Simulation summary

## Sn$_2$Ga in Fm$\bar{3}$m, #225
GGA-PBE results
formation enthalpy: 0.10 eV atom⁻¹

## ScInN2 in R-3m
GGA-PBEsol results
cell length a: 3.249 Å
c-axis lattice parameter: 15.55 Å
calculated density: 6.582 g/cm^3
average nearest-neighbor distance: 2.261 Å
shortest N nearest-neighbour distance: 2.241 Å
maximum first-shell bond length around nitrogen: 2.319 Å